crystal & symmetry & method & result \\
\hline
W2Mo2Si5Ge3 & I4mm & r2SCAN+rVV10 & density of states within about 0.4 eV of the Fermi level 0.129 states/eV per atom \\
AsBa₂PSc₂ & Imma & hybrid DFT (HSE06) & density of states within about 0.4 eV of the Fermi level 0.581 states/eV per atom; highest zone-centre vibration of the computed cell 308.7 cm⁻¹; energy of mixing from BaScAs and BaScP in the P4/nmm structure 2.372 meV/atom \\
MgNiPt₂ & C2/m & PBEsol+SOC & density of states within about 0.4 eV of the Fermi level 0.913 states/eV per atom; largest spin moment on one atom 0.315 μB; largest orbital moment on one atom, in size 0.025 μB \\
CdGe₂ & R-3m & mBEEF & density of states within about 0.4 eV of the Fermi level 0.305 states/eV per atom \\